Compound  Space group  Case  Method  Remark  Result
the aqueous cleavage of the Si-N bond of Si(CH3)(OH)2-NHSiH3 (a cluster model of SiCN) by two HF  -  3 further explicit waters, etchant at 1 mol/L, its parts already together, associative path  LC-ωPBE-D3(BJ)/SMD//B3LYP-D4  this method missed its lab check; ωB97M-V's Si-N barriers are far below those from measured etch rates  free energy of activation ΔG_act (25 °C, max. rise from reactants or any prior minimum) 40.8 kJ/mol; log10 of the Eyring rate constant per bond (s⁻¹) at 25 °C and 1 M preassociated etchant 5.6
amorphous In-Zn oxide (In:Zn = 1:5)  -  Zn atom (bonded to 4 O at 1.90 to 2.10 Å), defect-free, quenched sample 3  LAK on r2SCAN geometries  such values missed their lab check; a learned potential made the glass  ⁶⁷Zn quadrupole coupling C_Q (eQV_zz/h) 20.5 MHz
hydroxylated monoclinic HfO2(-111), with 2.3 terminal OH and 2.3 bridging OH per nm²  -  surface Hf atom (bonded to 6 O, and to C of the adsorbate; 1.6 Å below the adsorbate-free surface's top heavy atom) beside the adsorbed product of the step O-H* + AlMe3 → O-AlMe2* + CH4, coverage 0.76 per nm²  PBEsol ΔSCF on r2SCAN+rVV10 geometries  its lab check passed, but had no case like this; the product may have lower forms; less sure for a transition metal in a compound  Hf 4f7/2 binding energy shift relative to the substrate peak 0.20 eV
OH/H-terminated GaAs(110) (OH on every top Ga, H on every top As)  -  etch step *Ga + *AsH + HF(g) + NH3(g) → *Ga-F + *AsH-H + NH3(g) (HF splitting its H-F bond over Ga and AsH, with NH3 as the proton's relay), 1.35 nm² cell  r2SCAN+rVV10  not checked against measurements; the surface is metastable, as it has a lower form  activation energy barrier, intermediate as reference 2.08 eV; ΔETS (relative to the separated reactants) 0.49 eV
N₂ adsorbed on Cl-terminated Ge(100)-(2×1) with one Cl per dimer atom  -  coverage 0.78 per nm², intact  RPBE-D3//r2SCAN+rVV10  not checked against measurements  E_slab+ads − E_slab − E_ads,free -0.10 eV
amorphous Ga-Zn-O with Ga:Zn = 2:1  -  O atom (bonded to 3 Ga and 1 Zn; 3.51 Å from the defect) at an O vacancy holding two H (charge 0; as two H on metals; the missing O was bonded to 2 Ga and 1 Zn; nearest metals Ga at 1.7 Å, Zn at 1.8 Å, Ga at 2.1 Å, Ga at 3.0 Å and Ga at 3.3 Å)  LAK on r2SCAN geometries  such values missed their lab check; a learned potential made the glass  ¹⁷O quadrupolar coupling constant C_Q 2.44 MHz
IGZO  R3m  tungsten substituting for indium (W_{In}), ordered model, charge +2, 1 unpaired electron, no free-carrier scattering, 1e20 defects/cm³, averaged over directions  r2SCAN + T-matrix and Boltzmann transport  this method missed its lab check on dopants that give free carriers; leaves out scattering by the defect's spin or reorientation; the change in the bonds probably reaches beyond the atoms calculated; the real, disordered material conducts heat much less well  lattice thermal conductivity κL at 300 K in the mass-only approximation for defect scattering 22.2 W m⁻¹ K⁻¹
α-cristobalite SiO₂(101) with a single-silanol density of 4.9 nm⁻²  -  reaction O-AlEt2* + N2O → O-AlEt(OEt)* + N2 (oxidant's insertion; following O-H* + AlEt3 → O-AlEt2* + C2H6; the grafted Al is bonded to one O and one OH of the surface), 1.63 nm² cell  transition-state theory on RPBE//r2SCAN+rVV10  not checked against measurements  log10 reaction rate (s⁻¹ per free site, from the gas, 1 Torr, 100 °C) -19.7; log10 reaction rate (s⁻¹ per free site, from the gas, 1 Torr, 200 °C) -15.0; log10 reaction rate (s⁻¹ per free site, from the gas, 1 Torr, 300 °C) -12.0; log10 reaction rate (s⁻¹ per free site, from the gas, 1 Torr, 400 °C) -9.8
bare Ir(111) substrate  -  ordered monolayer of the carboxylic acid C13H26O2 (R-COOH → RCOO* + ½ H2, R = dodecyl), 3.93 molecules per nm², 1 per cell  optB88-vdW on rev-vdW-DF2 geometries  this kind of calculation missed its lab check; such changes were mostly too negative; noisy by about 0.05 eV  work function shift ΔΦ on coating -1.92 eV
gas-phase formation of In(CH₃S)(CH₃)₂ and CH₄ from In(CH₃)₃ and CH₃SH by protonolysis  -  -  PBE0-D3(BJ)//ωB97X-D3(BJ)  -  ΔH of reaction at 298 K -118.4 kJ/mol
Li and Ga co-doped wurtzite ZnO (16.7% and 16.7% of cation sites, respectively)  -  stress-free, one quasi-random Zn32Li8Ga8O48 cell, single domain  hybrid DFT (HSE06)  not checked against measurements  piezoelectric constant e33 1.11 C/m²; piezoelectric constant e31 -0.47 C/m²; piezoelectric constant e15 -0.41 C/m²; e31,eff of a substrate-clamped thin film -0.97 C/m²
F-covered Ag(111) at a coverage of 6.9 F atoms/nm², starting from the clean surface  -  0.86 nm² cell  r2SCAN+rVV10  from a provisional projection  pre-modification mean ICOHP of the Ag-Ag back bonds that survive, at surface Ag that becomes bonded to 1 added F -0.62 eV; back-bond strength as mean ICOHP after modification, intact Ag–Ag bonds of surface Ag bonded to 1 added F -0.60 eV